IrCdRbIBr3Cl2 (P1); HSE06 hybrid DFT; calculated band gap: 3.2 eV
GaInTi2 (P4/mmm); HSEsol; calculated band gap: 0.0 eV
Hg3Cd3S2Se4 (P3m1); r2SCAN meta-GGA (remark: doubtful: the gap is so narrow that the bands may be crossed or inverted); calculated band gap: 0.1 eV
Zr3C2N (P-3m1); HSE12s; calculated band gap: 0.0 eV